Calculated properties

crystal	symmetry	theory	mean distance from the Ta site to its 5 nearest neighbours [Å]
monoclinic MgTa2O6	C2/m	r2SCAN	1.965